formula & space group & functional & result \\
\hline
YNb2Ge2 & No. 139 & HSE & computed electronic band gap 0.00 eV \\
InGa2AlP4 & No. 111 & GGA-PBEsol & lowest ω_opt(Γ) (< 0 if imaginary) 78.23 cm^-1; directionally averaged lattice thermal conductivity κ_L at 300 K 40.65 W/m·K; phonon thermal conductivity κ_ph in the plane normal to c at 300 K 39.71 W/m·K; κ_ph ∥ c at 300 K 42.55 W/m·K; isotropic average of the lattice thermal conductivity tensor at 300 K in the absence of isotopic disorder 41.47 W/m·K \\